Within WC, ThCr2Si2-type BaPd2As2 [I4/mmm] (at 3 GPa) is found to have an atomic volume of 20.3 Å³ per atom.
Hf₂Mg₂SbAs [#63] (biaxially strained by +0.5% in the (001) plane) was studied in HSE06, where its atomic volume equals 21.8 Å³ per atom.